Simulation summary

## Si2N2O (space group Cmc21), -3% biaxial strain in the (010) plane
DFT (r2SCAN) results
theoretical bandgap energy: 6.14 eV

## TbVB4 (space group Pbam)
DFT-PBE results
a: 6.016 angstrom
unit cell dimension b: 11.65 angstrom
cell parameter along the c axis: 3.459 angstrom

## ZrNbN₂ (space group P4/mmm)
DFT (r2SCAN) results
cell volume per atom: 11.4 Å3/atom

## AlInN₂ (space group Cm)
PET-MAD-S 1.6 (machine-learned potential) results
cell volume per atom: 12.8 Å3/atom

## Pb2ZrTiO6 (space group Amm2), +2% uniaxial strain along [100], other dimensions held
PBE0 results
theoretical bandgap energy: 3.99 eV

## SnSi5C6 (space group P3m1)
DFT-PBE results
effective mass of electrons: 0.30 m0

## W₃MoSe₆Te₂ (space group Pm)
PET-OMat-S (machine-learned potential) results
remark: doubtful: it includes the strain energy of another functional's geometry
formation enthalpy: -0.45 eV per atom

## HfZrC₂ (space group R3̄m)
DFT-PBEsol results
a: 3.281 angstrom
cell parameter along the c axis: 32.15 angstrom
D_calc: 9.768 g/cm^3
average distance from each atom to its closest neighbor: 2.316 angstrom